First-principles data

InS in F-43m by r2SCAN+rVV10 => density of states within about 0.2 eV of the Fermi energy 0.575 states/eV per atom, mean Fermi velocity ⟨v_F⟩ 4.703 10⁵ m/s
ordered NbAs0.25P0.75 in C2, +1.5% shear deformation between [001] and [010] by LDA (remark: doubtful) => density of states within about 0.2 eV of the Fermi energy 0.113 states/eV per atom
AgHf2 in I4/mmm by SCAN => density of states within about 0.2 eV of the Fermi energy 0.366 states/eV per atom, mean Fermi velocity ⟨v_F⟩ 5.033 10⁵ m/s
B2 MgAg in Pm-3m, +1.5% biaxial strain in the (111) plane, other dimensions held by PBE => density of states within about 0.2 eV of the Fermi energy 0.291 states/eV per atom, mean Fermi velocity ⟨v_F⟩ 12.80 10⁵ m/s
Nb2TaZr2N5 in Imm2, uniaxial strain ε = +2% along [100] by PBE => density of states within about 0.2 eV of the Fermi energy 0.394 states/eV per atom, uniaxial tensile stress (negative in compression) 6.143 GPa
Mn3Ru3In2C2 in P4mm by PBE => density of states within about 0.2 eV of the Fermi energy 0.562 states/eV per atom, spin polarization near E_F -24.37 %, largest single-site spin moment (m_max) 2.989 μ_B
GeSe2 in P-3m1 by vdW-DF-cx => density of states within about 0.2 eV of the Fermi energy 0.283 states/eV per atom, mean Fermi velocity ⟨v_F⟩ 3.596 10⁵ m/s, Hill shear modulus 20.05 GPa, VRH Young's modulus 52.15 GPa, elastic tensor component C11 113.1 GPa, elastic tensor component C12 38.73 GPa; vs experiment: GeSe2 (amorphous): shear modulus 11 GPa, Young's modulus 27.5 GPa
Ni2YB2C in I4/mmm by PBEsol (remark: doubtful) => density of states within about 0.2 eV of the Fermi energy 0.469 states/eV per atom
CuIr in P-6m2 by BLYP => density of states within about 0.2 eV of the Fermi energy 1.298 states/eV per atom, mean Fermi velocity ⟨v_F⟩ 2.845 10⁵ m/s
fcc Ta by r2SCAN => density of states within about 0.2 eV of the Fermi energy 1.101 states/eV per atom, mean Fermi velocity ⟨v_F⟩ 5.858 10⁵ m/s, total energy with respect to the body-centered cubic phase 240.9 meV atom⁻¹
BiSbGa2Te6 in Pm, uniaxial strain ε = -0.75% along [010] by vdW-DF-cx => density of states within about 0.2 eV of the Fermi energy 0.356 states/eV per atom
PbCNi3 in Pm-3m, on the lattice of MgCNi3 by PBE => density of states within about 0.2 eV of the Fermi energy 0.589 states/eV per atom, Hill shear modulus 65.50 GPa, VRH Young's modulus 181.3 GPa, elastic tensor component C11 407.5 GPa, elastic tensor component C12 187.9 GPa, elastic tensor component C44 45.72 GPa
FeSi in Pm-3m by LAK (remark: doubtful) => density of states within about 0.2 eV of the Fermi energy 0.090 states/eV per atom
Si5CGe4 in R3m, +2% biaxial strain in the (0001) plane by PBE => density of states within about 0.2 eV of the Fermi energy 0.067 states/eV per atom, strain energy 8.845 meV atom⁻¹, average in-plane stress (tensile positive) 3.498 GPa
layered perovskite RuSr2O4, under biaxial strain of -2.4% in the (001) plane by revPBE => density of states within about 0.2 eV of the Fermi energy 0.428 states/eV per atom
AlAuInAs3 in Cm, lattice fixed to that of InGaAlAs3 by PW91 => density of states within about 0.2 eV of the Fermi energy 0.521 states/eV per atom